otherwise H-covered Si(001)-2×1, reaction SiH2I2(g) → SiH2I* + I* (dissociative adsorption) at the two atoms of one dimer (bare Si and bare Si), 2.36 nm² cell
functional: r²SCAN+rVV10
remark: not checked against measurements
adsorption energy before reaction (negative if bound): -0.66 eV
reaction energy (from the separated reactants to the product): -2.77 eV

Ag (Fm-3m, no. 225), Li at a substitutional site
functional: RPBE
remark: the same calculation in PBEsol missed its lab check
relaxation volume: -2.5 Å³
slope of the formation energy with tensile biaxial strain in the (111) plane: 13 meV/%
slope of the formation energy with tensile strain under uniaxial stress along [100]: 2 meV/%

product-side complex on the gas-phase pathway from CH3CH2SH + Si(OCH3)(OSiH3)3 to Si(OH)(OSiH3)3 + CH3CH2SCH3, singlet; second reactant: a molecular model of a methoxy group; surface modeled: silica
functional: PBE0-D3(BJ)//ωB97X-D3(BJ)
remark: not checked against measurements
enthalpy at 298 K relative to the separated reactants: -84.8 kJ/mol

Pca2_1 Hf0.5Zr0.5O2 (100) slab in vacuum (6 cation layers), polar along c, Hf and Zr ordered in alternate layers, after adsorption of 4 H2O on each face of the 26 Å² cell
functional: PBEsol on r²SCAN+rVV10 geometries
remark: not checked against measurements; some molecules are loosely bound and turn easily; sensitive to the arrangement of H
vacuum level at the polarization's positive face minus that at its negative face: -0.24 eV

H adatom on Ir(111) precovered with 3.9 C atoms per nm², supercell area of 1.03 nm²
functional: r²SCAN+rVV10//rev-vdW-DF2
remark: the same calculation in rev-vdW-DF2 missed its lab check on clean surfaces; the layer rearranges into a lower form than its reference; the search may have missed a lower arrangement of the layer
formation energy (against H2(g)): -0.50 eV
change in adsorption energy from the clean surface (positive if weaker): 0.12 eV

reaction of SiH3N(CH3)2 with HI to form SiH2IN(CH3)2 and H2 in the gas phase
functional: transition-state theory with Eckart tunneling on r²SCAN-D4//ωB97X-D3(BJ)
remark: the same calculation in ωB97M-V missed its lab check on rates
log10 of the rate constant in cm³ molecule⁻¹ s⁻¹ (100 °C, high-pressure limit): -26.0
log10 of the rate constant in cm³ molecule⁻¹ s⁻¹ (200 °C, high-pressure limit): -23.4
log10 of the rate constant in cm³ molecule⁻¹ s⁻¹ (300 °C, high-pressure limit): -21.6
log10 of the rate constant in cm³ molecule⁻¹ s⁻¹ (400 °C, high-pressure limit): -20.3

In-Ga-O in the amorphous phase (In:Ga at. ratio 2:1), O atom (bonded to 2 In and 2 Ga at 1.90 to 2.33 Å), defect-free quenched configuration #2
functional: r²SCAN with semicore states
remark: such values missed their lab check; a learned potential made the glass
quadrupole coupling C_Q of ¹⁷O: 2.26 MHz

Cu(111) with an adatom, reaction Cu(hfac)2* → Cu(hfac)2(g) at the added Cu atom (originally bonded to 3 Cu), 1.37 nm² cell
functional: rev-vdW-DF2//r²SCAN+rVV10
remark: not checked against measurements; a state may be metastable; crowded by its periodic images
desorption energy of the etch product: 1.61 eV